When KCuPuTe$_{3}$ (space group Cmcm, orthorhombic) is calculated with HSE06 (remark: HSE06 closes the semilocal gap, though in our runs on magnetic salts it nearly always widened so narrow a gap, so its electrons may have settled in another state), the calculated band gap E$_{g}$ is 0.00 eV.
We ran r2SCAN+rVV10 on Cs$_{2}$EuNb$_{6}$Br$_{18}$ (space group R$\bar{3}$, rhombohedral) and found that its energy above the convex hull is 0.0 meV atom⁻¹, its E$_{coh}$ is 4.04 eV atom⁻¹ and its density ρ is 5.17 g/cm^3.